| Compound | Symmetry | Method | Mean distance d_avg of the 6 nearest atoms from the Zn site [Å] |
|---|---|---|---|
| monoclinic ZnIn2Cl4 | C2/m, no. 12 | r2SCAN+rVV10 | 2.462 |